DFT-HSE06 predicts that a Mn-on-Hf substitution in monoclinic hafnium oxide (charge +2, spin 5/2, about C1 symmetry, nucleus: O with 1 Mn at 2.01 Å and 3 Hf at 2.21 to 2.58 Å, 2.01 Å from the atom with the most spin) has a principal ¹⁷O hyperfine value (smallest in size) of -2.11 MHz, a principal ¹⁷O hyperfine value (middle in size) of 2.33 MHz, a principal ¹⁷O hyperfine value (largest in size) of -10.3 MHz and a core-polarization part of the isotropic ¹⁷O hyperfine coupling of 2.30 MHz.
DFT-HSE06 gives a Sn–vacancy defect pair (Sn_Si–V_O) in α-quartz silica (P3221) (charge -1, spin 1/2, about C1 symmetry, nucleus: O with 2 Si at 1.61 to 1.64 Å, 3.66 Å from the atom with the most spin) a principal ¹⁷O hyperfine value (smallest in size) of -22.6 MHz, a principal ¹⁷O hyperfine value (middle in size) of -23.1 MHz, a principal ¹⁷O hyperfine value (largest in size) of -32.6 MHz and a core-polarization part of the isotropic ¹⁷O hyperfine coupling of 1.83 MHz.